Rb2Zn2HfS5 in Cmcm, No. 63 by DD-r²SCANH with spin-orbit coupling => excess of the least direct gap over the band gap by DD-r2SCANH 0.05 eV